First-principles data

CsCaSbCl6(11-20) (space group P312, no. 149), slab thickness = 14.0 Å; GGA-PBEsol; surface energy σ: 0.19 J m⁻²
Sc2Ru3Al(010) (space group Cmmm, no. 65), slab thickness = 6.6 Å; PBEsol+SOC (remark: doubtful); mean density of states in a window of roughly ±0.2 eV centred on EF: 1.198 states/eV per atom
CuGaSiSe4 (space group I-4, no. 82), neutral Li in an interstitial position (Li_i), calculated in a cell of 35 atoms; GGA-PBEsol; calculated largest Eg near the Fermi energy: 1.370 eV; calculated energy separation between the highest filled and lowest empty states: 0.000 eV
Ti2VMo5 (space group I4/mmm, no. 139), substitutional Nb impurity at the vanadium site (Nb_V), 1 out of 4; vdW-DF3-opt2 (remark: doubtful: it includes the strain energy of another functional's geometry); energy of substitution: -0.08 eV